First-principles data

Q: What does r²SCAN give for PdSiAs [P2$_1$3, No. 198]?
A: The E$_f$ is -0.17 eV/atom.

Q: What does GGA-PBEsol give for La2YGa2 [P4/mbm]?
A: The E$_f$ is -0.50 eV/atom.

Q: What does GGA-PBEsol give for Na$_5$Sb$_2$H [P4mm, No. 99]?
A: The E$_f$ is -0.33 eV/atom.

Q: What does r²SCAN give for Ag$_3$Pd$_2$Y$_4$La$_3$ [P4/mmm, No. 123] (no spin)?
A: The E$_f$ is -0.43 eV/atom.

Task: estimate the vdW-DF-cx result for NbS$_2$Cl$_2$ [C2/m, No. 12].
Answer: E$_f$ -1.18 eV/atom

Q: What does GGA-PBEsol give for Hf4PdH2 [I4/mmm]?
A: The E$_f$ is -0.44 eV/atom.

Task: estimate the r²SCAN result for AgNaBr$_2$ [P4/mmm, No. 123].
Answer: E$_f$ -1.13 eV/atom

Task: estimate the GGA-PBEsol result for Y$_3$AsS$_2$ [Immm, No. 71].
Answer: E$_f$ -1.98 eV/atom

Task: estimate the r²SCAN result for Be$_3$Zr$_2$Si [P$\bar{6}$m2, No. 187].
Answer: E$_f$ -0.49 eV/atom

Q: What does r²SCAN give for Zn$_2$Si$_2$O$_{11}$P$_2$ [C2, No. 5]?
A: The E$_f$ is -2.46 eV/atom.

Q: What does r²SCAN+rVV10 give for Sr6PbSn2Se9 [Cm]?
A: The E$_f$ is -1.75 eV/atom.

Task: estimate the r²SCAN+rVV10 result for Ta3Ge [I-4].
Answer: E$_f$ -0.32 eV/atom

Task: estimate the r²SCAN result for Zn8Ti3SnO16 [Pm].
Answer: E$_f$ -2.17 eV/atom

Q: What does r²SCAN give for SnRh$_2$Th$_3$Sb$_2$ [P3m1, No. 156]?
A: The E$_f$ is -1.06 eV/atom.

Q: What does r²SCAN+rVV10 give for WNaO$_3$ [Pm$\bar{3}$m, No. 221]?
A: The E$_f$ is -2.32 eV/atom.

Q: What does r²SCAN+rVV10 give for Cs2AgP3O9 [R3]?
A: The E$_f$ is -2.18 eV/atom.

Q: What does r²SCAN+rVV10 give for Ga$_2$Zn$_2$Ca$_3$ [C2/m, No. 12]?
A: The E$_f$ is -0.43 eV/atom.

Task: estimate the r²SCAN+rVV10 result for SbOF [P2$_1$, No. 4].
Answer: E$_f$ -1.90 eV/atom

Task: estimate the r²SCAN result for Mg$_2$LiRbF$_6$ [P4/mmm, No. 123].
Answer: E$_f$ -3.50 eV/atom

Task: estimate the r²SCAN result for Cu$_2$NiBa$_9$Si$_{15}$ [P$\bar{6}$2m, No. 189].
Answer: E$_f$ -0.50 eV/atom

Q: What does HSE give for PbLi$_8$O$_6$ [R$\bar{3}$, No. 148]?
A: The E$_f$ is -1.73 eV/atom.

Q: What does r²SCAN+rVV10 give for Sn2Sb2Te5 [P-3m1]?
A: The E$_f$ is -0.20 eV/atom.

Q: What does r²SCAN give for NaScF4 [P4/nbm]?
A: The E$_f$ is -3.82 eV/atom.

Q: What does r²SCAN+rVV10 give for BiPbCsSe$_3$ [P3m1, No. 156] (no spin)?
A: The E$_f$ is -0.83 eV/atom.